## CsTlIn2Cl4 (P2/m)
DFT (r2SCAN) results
average Cl-site bond length (6 nearest neighbors): 3.281 Å